Simulation summary

## hydroxylated monoclinic HfO2(-111), with 2.3 terminal OH and 2.3 bridging OH per nm², C atom (in C6H16HfN2; bonded to 3 H and C; C-C 1.53 Å) of the adsorbed product of the step O-H* + O-Hf(NEtMe)3* → (O)2Hf(NEtMe)2* + HNEtMe (earlier: Hf(NEtMe)4 binds at O-H and loses NEtMe as HNEtMe), coverage 0.76 per nm²
r2SCAN on r2SCAN+rVV10 geometries results
remark: the product may have lower forms
ground-state Bader charge of C: 0.00 e
q<sub>Bader</sub>(C) with the core hole (hole charge included): -1.11 e
ΔN<sub>Bader</sub> of the adsorbate (core-hole state minus ground state, overestimates charge transfer): 0.16

## hydroxylated α-quartz SiO<sub>2</sub>(0001) (9.7 geminal OH/nm²), C atom (bonded to 3 H and In; one of 3 alike) of intact adsorbed InMe3, coverage 0.70 per nm²
r2SCAN on r2SCAN+rVV10 geometries results
ground-state Bader charge of C: -0.39 e
q<sub>Bader</sub>(C) with the core hole (hole charge included): -1.20 e
ΔN<sub>Bader</sub> of the adsorbate (core-hole state minus ground state, overestimates charge transfer): 0.06
difference between the highest and lowest initial-state C 1s shifts of like atoms: 0.26 eV

## Si(100)-(2×1), with one OH and one H on each dimer, and every OH on the same side of the row, C atom (bonded to 3 H and C; one of 2 alike) of intact adsorbed AlMe2(OiPr), coverage 0.85 per nm²
r2SCAN on r2SCAN+rVV10 geometries results
ground-state Bader charge of C: 0.06 e
q<sub>Bader</sub>(C) with the core hole (hole charge included): -1.06 e
ΔN<sub>Bader</sub> of the adsorbate (core-hole state minus ground state, overestimates charge transfer): 0.07
difference between the highest and lowest initial-state C 1s shifts of like atoms: 0.11 eV

## clean (110) surface of molybdenum, C atom (bonded to O and Mo, and to 3 Mo of the surface; C-O 1.25 Å, C-Mo 2.26 Å, C-surface Mo 2.07 to 2.62 Å) of intact adsorbed Mo(CO)6, coverage 0.89 per nm²
r2SCAN on r2SCAN+rVV10 geometries results
remark: partly dissociated, with a bond stretched by over 18%
ground-state Bader charge of C: 0.20 e
q<sub>Bader</sub>(C) with the core hole (hole charge included): -0.43 e
ΔN<sub>Bader</sub> of the adsorbate (core-hole state minus ground state, overestimates charge transfer): 1.06

## amorphous Al2O3 with 7.2 OH per nm², C atom (bonded to 2 O and C) of intact adsorbed EtCOOH, coverage 0.90 per nm²
r2SCAN on r2SCAN+rVV10 geometries results
remark: one small patch, and a learned potential made the glass; the surface is metastable, as it has a lower form
ground-state Bader charge of C: 1.63 e

## Ru(0001) surface with a 1/4 ML p(2×2) oxygen adlayer in hcp hollow sites, C atom (in C6H6, which has no bond to the surface; bonded to H and 2 C; one of 6 alike) of reacted Mo(C6H6)2 (split into C6H6Mo (on O and Ru) and C6H6 (with no bond to the surface)), coverage 0.99 per nm²
r2SCAN on r2SCAN+rVV10 geometries results
remark: other products may be lower
ground-state Bader charge of C: -0.06 e
difference between the highest and lowest initial-state C 1s shifts of like atoms: 0.05 eV